HfZrN<sub>2</sub> (P4/mmm) / SevenNet-l3i5 (machine-learned potential) / lowest optical phonon at the zone centre (negative if imaginary): 140.2 cm⁻¹
Hf<sub>2</sub>ZrCrN<sub>4</sub> (Pmm2) / MACE-MPA-0 (machine-learned potential) (remark: without LO-TO splitting) / highest zone-center phonon frequency: 534 cm⁻¹
KBiF4 (Cmmm) / HSEsol / calculated band gap: 4.47 eV
NaI (Fm-3m), -4.5% uniaxial strain along [111] / HSEsol / calculated band gap: 4.48 eV [experiment: unstrained NaI (Fm-3m): band gap = 5.9 eV (300 K, Tl-activated scintillator)]